{"formula": "CoPTe", "sg": "Pmn21", "xc": "DFT (r2SCAN)", "lattice parameter a [Å]": 3.649, "unit-cell edge length b [Å]": 4.802, "c [Å]": 5.838}
{"formula": "Ga2In4Te3Se3", "sg": "P3m1", "case": "bismuth dopant on a tellurium site (site 3 of 3), 1 out of 9", "xc": "r2SCAN+D3(BJ)", "lattice parameter a [Å]": 4.067, "c [Å]": 25.80, "average distance from the dopant site to its 3 nearest neighbors [Å]": 2.887, "volume change per atom [%]": -0.170}
{"formula": "Cd3STe2", "sg": "P1", "case": "phosphorus dopant on a tellurium site (site 1 of 4), 1 out of 8", "xc": "DFT (r2SCAN)", "lattice parameter a [Å]": 4.415, "unit-cell edge length b [Å]": 7.720, "c [Å]": 11.64, "average distance from the dopant site to its 4 nearest neighbors [Å]": 2.511, "volume change per atom [%]": -3.028}
{"formula": "MnFrBr3", "sg": "P63/mmc", "xc": "DFT (PBEsol)", "remark": "not the ground state", "lattice parameter a [Å]": 7.621, "c [Å]": 6.415, "density [g/cm³]": 5.329, "mean distance to the closest neighbouring atom [Å]": 2.887, "mean interatomic distance between francium and its 12 nearest neighbouring atoms [Å]": 3.874}